DFT results

free-standing (-111) slab of monoclinic (P21/c) HfO2 with 5 cation layers, 3 NH3 adsorbed on each surface per 44 Å² cell by r2SCAN+rVV10 (remark: not checked against measurements) -> mean surface M–(μ_2-NH2) distance 2.26 Å, mean net Bader charge of NH2 bridging 2 cations at the surface -0.63 e, average metal–NH3 bond length of surface μ_1-NH3 2.42 Å, ⟨q_Bader⟩ of μ_1-NH3 at the surface 0.04 e, mean cation–O bond length for 3-coordinate O at the surface 2.11 Å, average Bader charge of 3-fold coordinated surface O -1.32 e